GaPSe4 [P21/c]
functional: HSE06 hybrid DFT
theoretical Eg (monolayer): 2.50 eV

RhI2Cl [C2/m]
functional: HSE06 hybrid DFT
theoretical Eg (monolayer): 2.45 eV

Pb3(BO3)2 [C2/m]
functional: HSE06 hybrid DFT
theoretical Eg (monolayer): 4.15 eV

KTaOBr4 [C2]
functional: r2SCAN+rVV10
theoretical Eg (monolayer): 2.51 eV
theoretical monolayer band gap with spin-orbit coupling: 2.45 eV

CoMn3O8 [R-3m]
functional: r2SCAN+U+rVV10
theoretical Eg (monolayer): 1.97 eV
theoretical monolayer minimum same-spin direct bandgap: 2.10 eV

SrBiSe2F [P4/nmm]
functional: r2SCAN+rVV10
theoretical Eg (monolayer): 0.92 eV
theoretical monolayer band gap with spin-orbit coupling: 0.32 eV

Cs3OF [P21/m]
functional: r2SCAN+rVV10
remark: The free layer's ionisation energy lies outside the usual range, so it may be wrong
theoretical Eg (monolayer): 0.77 eV
theoretical lowest single-layer direct bandgap: 0.89 eV

MnTa2Se6 [C2/m]
functional: r2SCAN+rVV10
theoretical Eg (monolayer): 0.00 eV